Computed values

| crystal | system | method | remark | result |
|---|---|---|---|---|
| InGaZnO₄ quenched into the amorphous state at 270 K ps⁻¹ | Zn atom (bonded to 4 O; 3.96 Å from the defect) at an O vacancy holding two H (charge +2; as one H on metal and a hydroxyl; the missing O was bonded to 1 In, 1 Ga and 2 Zn; nearest metals Ga at 1.8 Å, In at 2.1 Å, Zn at 2.4 Å, Zn at 2.5 Å and In at 3.5 Å) | LAK on r2SCAN geometries | such values missed their lab check; a learned potential made the glass | C_Q (e²qQ/h) of ⁶⁷Zn 24.3 MHz |
| a-InGaZnO (In:Ga:Zn = 1:3:2) | Zn atom (bonded to 4 O at 1.92 to 2.01 Å), defect-free, quenched sample 4 | r2SCAN with semicore states | such values missed their lab check; a learned potential made the glass | C_Q (e²qQ/h) of ⁶⁷Zn 15.3 MHz |
| amorphous ternary oxide containing indium and zinc in a mole ratio of 5 to 1 | Zn atom (neighbours O at 1.82, 1.91, 1.99 and 2.25 Å; nearest metal Zn at 2.88 Å; 2.77 Å from the defect) at interstitial H (charge +1; as a hydroxyl; nearest metals Zn at 2.6 Å, In at 2.7 Å, Zn at 2.8 Å, In at 2.9 Å and In at 3.2 Å) | r2SCAN | such values missed their lab check; a learned potential made the glass | C_Q (e²qQ/h) of ⁶⁷Zn -38.4 MHz; EFG asymmetry parameter η 0.85 |
| a-InGaZnO (In:Ga:Zn = 3:1:2) | Zn atom (bonded to 5 O at 1.98 to 2.42 Å), defect-free, quenched sample 5 | r2SCAN with semicore states | such values missed their lab check; a learned potential made the glass; the sign means little, as η is near 1 | C_Q (e²qQ/h) of ⁶⁷Zn -8.0 MHz |
| a-InGaZnO (In:Ga:Zn = 5:1:6) | Zn atom (bonded to 4 O at 1.98 to 2.08 Å), defect-free, quenched sample 4 | HSE06 on r2SCAN geometries | such values missed their lab check; a learned potential made the glass | C_Q (e²qQ/h) of ⁶⁷Zn 13.0 MHz |
| amorphous ternary oxide containing indium and zinc in a mole ratio of 1 to 1 | Zn atom (bonded to 5 O; 3.93 Å from the defect) at an O vacancy (charge +2; the missing O was bonded to 1 In and 3 Zn; nearest metals Zn at 1.9 Å, In at 2.1 Å, Zn at 2.2 Å, Zn at 3.1 Å and Zn at 3.2 Å) | LAK on r2SCAN geometries | such values missed their lab check; a learned potential made the glass | C_Q (e²qQ/h) of ⁶⁷Zn 21.6 MHz |
| amorphous ternary oxide containing indium and zinc in a mole ratio of 1 to 3 | Zn atom (neighbours O at 1.92, 1.93 and 2.02 Å; H at 1.60 Å; nearest metal Zn at 2.64 Å; 1.6 Å from the defect) at an O vacancy holding two H (charge +2; as one H on metal and a hydroxyl; the missing O was bonded to 2 In and 2 Zn; nearest metals Zn at 1.8 Å, Zn at 2.3 Å, In at 2.5 Å, In at 2.6 Å and Zn at 2.8 Å) | LAK on r2SCAN geometries | such values missed their lab check; a learned potential made the glass | C_Q (e²qQ/h) of ⁶⁷Zn 15.2 MHz; EFG asymmetry parameter η 0.70 |
| a-InGaZnO (In:Ga:Zn = 2:1:2) | Zn atom (bonded to 5 O at 1.96 to 2.46 Å), defect-free, quenched sample 3 | r2SCAN with semicore states | such values missed their lab check; a learned potential made the glass | C_Q (e²qQ/h) of ⁶⁷Zn 18.9 MHz |
| amorphous ternary oxide containing gallium and zinc in a mole ratio of 1 to 1 | Zn atom (bonded to 4 O at 1.92 to 2.05 Å) (the higher in coupling of 2 such), defect-free, quenched sample 1 | r2SCAN | such values missed their lab check; a learned potential made the glass | C_Q (e²qQ/h) of ⁶⁷Zn 14.6 MHz; EFG asymmetry parameter η 0.78 |
| amorphous In-Ga-Zn oxide (In:Ga:Zn = 2:1:1) | Zn atom (bonded to 4 O; 3.56 Å from the defect) at an O vacancy (charge +2; the missing O was bonded to 2 In, 1 Ga and 1 Zn; nearest metals Zn at 2.2 Å, Ga at 2.4 Å, In at 2.4 Å, In at 2.6 Å and Zn at 3.5 Å) | HSE06 on r2SCAN geometries | such values missed their lab check; a learned potential made the glass | C_Q (e²qQ/h) of ⁶⁷Zn -20.0 MHz |
| a-InGaZnO (In:Ga:Zn = 1:1:2) | Zn atom (bonded to 4 O at 1.93 to 2.04 Å) (the higher in coupling of 2 such), defect-free, quenched sample 4 | HSE06 on r2SCAN geometries | such values missed their lab check; a learned potential made the glass | C_Q (e²qQ/h) of ⁶⁷Zn 14.5 MHz |
| a-InGaZnO (In:Ga:Zn = 5:1:3) | Zn atom (bonded to 5 O; 2.62 Å from the defect) at interstitial H (charge -1; as a hydroxyl; nearest metals Zn at 2.3 Å, Zn at 2.6 Å, Zn at 2.6 Å, In at 2.7 Å and Ga at 3.0 Å) | r2SCAN | such values missed their lab check; a learned potential made the glass; it may ionize in a larger cell; metals trap two of the electrons, and in HSE06 such forms are almost never as stable as charge +1 | C_Q (e²qQ/h) of ⁶⁷Zn 15.8 MHz; EFG asymmetry parameter η 0.39 |
| a-InGaZnO (In:Ga:Zn = 1:1:4) | Zn atom (bonded to 4 O; 3.87 Å from the defect) at an O vacancy (charge +2; the missing O was bonded to 1 In, 1 Ga and 2 Zn; nearest metals Ga at 2.0 Å, Zn at 2.1 Å, Zn at 2.6 Å, In at 2.7 Å and Zn at 3.2 Å) | r2SCAN | such values missed their lab check; a learned potential made the glass; includes a lasting rearrangement of the glass | C_Q (e²qQ/h) of ⁶⁷Zn -15.3 MHz; EFG asymmetry parameter η 0.69 |
| amorphous ternary oxide containing indium and zinc in a mole ratio of 1 to 5 | Zn atom (bonded to 3 O; to 4 O without the defect; 3.99 Å from the defect) at an O vacancy (charge +2; the missing O was bonded to 4 Zn; nearest metals Zn at 1.9 Å, Zn at 2.0 Å, Zn at 2.1 Å, Zn at 2.5 Å and Zn at 2.9 Å) | r2SCAN | such values missed their lab check; a learned potential made the glass | C_Q (e²qQ/h) of ⁶⁷Zn 49.0 MHz; EFG asymmetry parameter η 0.47 |
| a-InGaZnO (In:Ga:Zn = 3:1:1) | Zn atom (bonded to 5 O; to 4 O without the defect; 2.97 Å from the defect) at interstitial H (charge -1; as a hydroxyl; nearest metals Ga at 2.4 Å, Zn at 2.7 Å, Ga at 2.8 Å, Zn at 2.8 Å and Zn at 3.0 Å) | r2SCAN | such values missed their lab check; a learned potential made the glass; it may ionize in a larger cell; metals trap two of the electrons, and in HSE06 such forms are almost never as stable as charge +1; includes a lasting rearrangement of the glass | C_Q (e²qQ/h) of ⁶⁷Zn 25.6 MHz; EFG asymmetry parameter η 0.49 |
| amorphous Ga-Zn oxide (Ga:Zn = 1:5) | Zn atom (bonded to 3 O at 1.85 to 1.98 Å), defect-free, quenched sample 2 | LAK on r2SCAN geometries | such values missed their lab check; a learned potential made the glass | C_Q (e²qQ/h) of ⁶⁷Zn 50.1 MHz |
| amorphous In-Ga-Zn oxide (In:Ga:Zn = 2:1:3) | Zn atom (neighbours O at 1.92, 1.99 and 2.00 Å; nearest metal Zn at 2.80 Å; 3.41 Å from the defect) at an O vacancy (charge +2; the missing O was bonded to 2 In, 1 Ga and 1 Zn; nearest metals In at 2.2 Å, Ga at 2.3 Å, In at 2.3 Å, Zn at 2.9 Å and Zn at 3.4 Å) | HSE06 on r2SCAN geometries | such values missed their lab check; a learned potential made the glass; includes a lasting rearrangement of the glass | C_Q (e²qQ/h) of ⁶⁷Zn 33.9 MHz; EFG asymmetry parameter η 0.26 |
| a-InGaZnO (In:Ga:Zn = 4:1:1) | Zn atom (bonded to 4 O; to 5 O without the defect; 3.42 Å from the defect) at interstitial H (charge -1; as a hydroxyl; nearest metals Zn at 2.5 Å, In at 2.8 Å, In at 2.8 Å, Ga at 3.0 Å and Ga at 3.1 Å) | r2SCAN | such values missed their lab check; a learned potential made the glass; it may ionize in a larger cell; metals trap two of the electrons, and in HSE06 such forms are almost never as stable as charge +1 | C_Q (e²qQ/h) of ⁶⁷Zn -27.5 MHz; EFG asymmetry parameter η 0.48 |
| a-InGaZnO (In:Ga:Zn = 1:3:6) | Zn atom (bonded to 4 O; 3.62 Å from the defect) at interstitial H (charge -1; as H on metal; nearest metals Zn at 1.7 Å, In at 1.9 Å, Zn at 2.8 Å, Zn at 2.9 Å and Zn at 3.2 Å) | r2SCAN | such values missed their lab check; a learned potential made the glass; usually not the lowest form at this charge | C_Q (e²qQ/h) of ⁶⁷Zn -25.3 MHz; EFG asymmetry parameter η 0.15 |
| amorphous ternary oxide containing gallium and zinc in a mole ratio of 1 to 2 | Zn atom (bonded to 4 O; 3.77 Å from the defect) at interstitial H (charge +1; as a hydroxyl; nearest metals Zn at 2.5 Å, Zn at 2.7 Å, Zn at 2.8 Å, Ga at 2.8 Å and Ga at 3.1 Å) | HSE06 on r2SCAN geometries | such values missed their lab check; a learned potential made the glass; includes a lasting rearrangement of the glass | C_Q (e²qQ/h) of ⁶⁷Zn 18.7 MHz |